compound  symmetry  case  method  result
rhombohedral Ir2PtAl4  R-3m, No. 166  -  PET-OMAD-S (machine-learned potential)  lowest optical phonon at the zone centre (negative if imaginary) 93.27 cm⁻¹
tetragonal Ba5In  P4/mmm, No. 123  +1.2% isotropic strain within the (100) plane  PBEsol  lowest optical phonon at the zone centre (negative if imaginary) 23.33 cm⁻¹
CaGe  Cmcm  -  PBEsol  lowest optical phonon at the zone centre (negative if imaginary) 91.26 cm⁻¹
GaB2NSb2  P3m1  -  PBEsol  lowest optical phonon at the zone centre (negative if imaginary) 68.91 cm⁻¹
La4NiPt3Si4  C2  -  PBEsol  lowest optical phonon at the zone centre (negative if imaginary) 62.47 cm⁻¹
rhombohedral ThOsH6  R-3m, No. 166  under an applied pressure of 4 GPa  PBEsol  lowest optical phonon at the zone centre (negative if imaginary) 82.07 cm⁻¹; mean electronic relative permittivity 10.01; long-wavelength refractive index (mean over directions) 3.164; birefringence (extraordinary less ordinary index) 0.000
orthorhombic In2Al2NP3  Pmm2, No. 25  +3% strain applied along the [010] axis  GFN1-xTB (tight binding)  lowest optical phonon at the zone centre (negative if imaginary) 57.75 cm⁻¹
trigonal LaMnAsO6  P312, No. 149  -  PET-OMat-S (machine-learned potential)  lowest optical phonon at the zone centre (negative if imaginary) 107.8 cm⁻¹